* zinc-blende CdSe (F-43m): rSCAN hole mass (harmonic mean over directions) 0.225 m_e; vs experiment: CdSe (P63mc): hole mass 0.6 m_e (density-of-states)
* ordered Mg0.25Zn0.75F2 (#71): DFT-PBEsol (remark: doubtful) hole mass (harmonic mean over directions) 1.940 m_e
* rock-salt lithium fluoride, (111)-plane biaxial strain: +1%: SCAN (remark: doubtful) hole mass (harmonic mean over directions) 2.324 m_e
* calcite CaCO3 (R-3c), +3% uniaxial strain along [0001], other dimensions held: DFT-PBEsol hole mass (harmonic mean over directions) 2.511 m_e, energy relative to the unstrained cell 2.273 meV/atom, uniaxial stress, positive in tension 2.450 GPa